Computed values

Within DFT (PBE), Bi2Ga2Al2S9 (space group Pbam, no. 55) (remark: doubtful: it includes the strain energy of another functional's geometry) is found to have a formation enthalpy of -0.59 eV/atom.
Within DFT (PBEsol), PbSi3C4 (space group P3m1) is found to have a formation enthalpy of 0.36 eV/atom.